Q: What does PBE+D3(BJ) give for iron substituting for molybdenum (FeMo) (next to 6 S) in ordered MoS1.5Se0.5 (space group Pmn21) (12.5% Fe substitution)?
A: The computed E_LUMO − E_HOMO is 0.177 eV.

Task: estimate the DFT-LDA result for a thin (11-20)-oriented layer of CoPt (approximately 8 Å thick, {110} in cubic notation, with nickel replacing the outermost cobalt).
Answer: total magnetic moment per atom 0.93 μB/atom

Q: What does SevenNet-l3i5 (machine-learned potential) give for Hf3Ge2SiN8 (space group C2/m)?
A: The Debye characteristic temperature from elastic data is 425.7 K.

Q: What does DFT (PBE) give for Co3Fe2Ni (space group Pmm2)?
A: The DOS near EF (about ±0.2 eV) is 0.990 states/eV per atom, the spin polarisation in the vicinity of the Fermi level is -68.24 % and the largest local spin magnetic moment μ_spin is 2.611 μB.

Q: What does DFT (PBE) give for the (110) surface of YScN2 (space group P4/mmm) (7.1 Å film)?
A: The E_vac − E_CBM is 2.98 eV.

Task: estimate the PBE+D3(BJ) result for CdHgZr2P3Cl3 (space group Cm).
Answer: cell volume per atom 22.6 Å^3/atom

Q: What does DFT-LDA give for the (0001) facet of α-quartz-type BeF2 (slab thickness = 8.8 Å)?
A: The E_vac − E_CBM is 2.57 eV.

Q: What does DFT-LDA give for the neutral strontium vacancy (VSr) in tetragonal SrTiO3 (pure-element reservoirs, 30-atom supercell) (remark: doubtful: it includes the strain energy of another functional's geometry)?
A: The formation energy is 9.52 eV.